Simulation summary

ωB97X run on CaTlSbBr2Cl4 (space group C2) (remark: doubtful: it includes the strain energy of another functional's geometry) finished: mixing energy relative to CaTlSbCl6 and CaTlSbBr6 in the P312 structure = -1.707 meV atom⁻¹